Compound	Symmetry	System	Theory	Remark	Result
cubic Li2MgTl	Fm-3m	-	rSCAN	doubtful	density of states within about 0.4 eV of the Fermi level 0.291 states/eV per atom
cubic CuAl3	Pm-3m	-	GGA-PBE	-	density of states within about 0.4 eV of the Fermi level 0.349 states/eV per atom
tetragonal SiGe2C	P-4m2	In_Si, sublattice concentration 1/8	rSCAN	-	density of states within about 0.4 eV of the Fermi level 0.162 states/eV per atom
hexagonal TiCrB	P-62m	Cl_B (next to 6 Cr and 3 Ti), doped with 11.1% chlorine	r²SCAN+rVV10	-	density of states within about 0.4 eV of the Fermi level 0.444 states/eV per atom; spin polarisation near the Fermi level -15.69 %; net spin moment of the cell 11.95 μB; largest spin moment on one atom 1.722 μB
Heusler ScCu2In	Fm-3m	Pt substituting for Cu, 1 in 16	GGA-PBE	-	density of states within about 0.4 eV of the Fermi level 0.384 states/eV per atom
rhombohedral Sn2Si5	R3m	Si_Sn^0 (site 1 of 4), 42-site supercell	r2SCAN meta-GGA	-	density of states within about 0.4 eV of the Fermi level 0.040 states/eV per atom
triclinic W2MoGeSi5	P1	Pb_Ge, sublattice concentration 1/4	GGA-PBEsol	-	density of states within about 0.4 eV of the Fermi level 0.155 states/eV per atom
trigonal PtSeTe	P3m1	S_Se, sublattice concentration 1/9	rev-vdW-DF2	doubtful	density of states within about 0.4 eV of the Fermi level 0.320 states/eV per atom
orthorhombic Hf6ZrMoN4	Imm2	-	WC	-	density of states within about 0.4 eV of the Fermi level 0.480 states/eV per atom
tetragonal SeS (selenium monosulfide)	P4/mmm	-	GGA-PBEsol	-	density of states within about 0.4 eV of the Fermi level 0.522 states/eV per atom
tetragonal Ni4Co3Pt	P4/mmm	-	WC	-	density of states within about 0.4 eV of the Fermi level 1.240 states/eV per atom; spin polarisation near the Fermi level -61.50 %; largest spin moment on one atom 1.760 μB
Ge5C	I-4m2	neutral Ge vacancy (site 1 of 3), 30-atom cell	GGA-PBE	-	density of states within about 0.4 eV of the Fermi level 0.127 states/eV per atom
trigonal SrInCdSb2	P3m1	Sn_Sb (next to 1 Cd and 3 In), doped with 8.33% tin	LAK	-	density of states within about 0.4 eV of the Fermi level 0.256 states/eV per atom
AgSbTe2	R-3m	neutral Ag-on-Sb antisite, 28-atom cell	DFT-LDA	-	density of states within about 0.4 eV of the Fermi level 0.328 states/eV per atom
LuThAl6	P-6m2	neutral B interstitial, 24-atom cell	r2SCAN meta-GGA	-	density of states within about 0.4 eV of the Fermi level 0.362 states/eV per atom
hexagonal Hf3ZrNb4N8	P-6m2	O_N (next to 3 Hf and 3 Nb), sublattice concentration 1/16	r2SCAN meta-GGA	-	density of states within about 0.4 eV of the Fermi level 0.349 states/eV per atom